Computed values

melt-quenched amorphous C0.38H0.31Si0.31 (density 2.325 g/cm³) was studied in r2SCAN+rVV10 (remark: a learned potential made the glass), where its minimum thermal conductivity κ_min at 300 K from the Cahill model equals 1.7 W/m·K, its high-temperature amorphous limit of thermal conductivity (Cahill–Pohl) equals 2.6 W/m·K, its longitudinal acoustic velocity equals 9.45 km s⁻¹ and its transverse acoustic velocity equals 5.84 km s⁻¹.
melt-quenched amorphous Li0.2Ta0.2O0.6 was studied in r2SCAN+rVV10 (remark: a learned potential made the glass), where its minimum thermal conductivity κ_min at 300 K from the Cahill model equals 0.84 W/m·K, its high-temperature amorphous limit of thermal conductivity (Cahill–Pohl) equals 0.91 W/m·K, its longitudinal acoustic velocity equals 4.10 km s⁻¹ and its transverse acoustic velocity equals 2.29 km s⁻¹.
Within r2SCAN+rVV10, melt-quenched amorphous Hf0.64Sc0.28Zr0.08OxNy (N/(N+O) = 0.22) (remark: a learned potential made the glass) is found to have a minimum thermal conductivity κ_min at 300 K from the Cahill model of 0.97 W/m·K, a high-temperature amorphous limit of thermal conductivity (Cahill–Pohl) of 1.1 W/m·K, a longitudinal acoustic velocity of 5.22 km s⁻¹ and a transverse acoustic velocity of 2.67 km s⁻¹.
melt-quenched amorphous Sn0.68Ga0.14Al0.09In0.09O1.84 was studied in r2SCAN+rVV10 (remark: a learned potential made the glass), where its minimum thermal conductivity κ_min at 300 K from the Cahill model equals 1.0 W/m·K, its high-temperature amorphous limit of thermal conductivity (Cahill–Pohl) equals 1.1 W/m·K, its longitudinal acoustic velocity equals 5.48 km s⁻¹ and its transverse acoustic velocity equals 2.82 km s⁻¹.